vdW-DF predicts that Sr2BiSbO6 (#148) (remark: doubtful) has a directional harmonic mean hole mass ⟨1/m_h*⟩⁻¹ of 1.880 m0.
DFT-PBEsol predicts that zircon (ZrSiO4) ((110) plane strained biaxially by +3%) has a calculated direct band gap of 4.784 eV.
HISS gives Hf2O (#164) (with the lattice vectors of Ti2O) a near-Fermi-level density of states (DOS, window half-width ≈ 0.2 eV) of 0.147 states/eV per atom.
DFT-PBEsol predicts that CuRh3 (P4/mmm) has a bulk modulus K of 253 GPa.
DFT (LDA) predicts that Mg3AlB8 (#191) has a volume per atom of 9 A^3/atom.
r²SCAN0 predicts that Rb2PdTeSe (#44) has a calculated bandgap of 2.2 eV.
revTPSS predicts that TiRhCuGa (#216) has a near-Fermi-level density of states (DOS, window half-width ≈ 0.2 eV) of 0.800 states/eV per atom and an average band velocity magnitude at E_F of 2.842 10⁵ m/s.
DFT-HSE06 predicts that B19 VPt (#51) has a heat of formation of -0.6 eV per atom.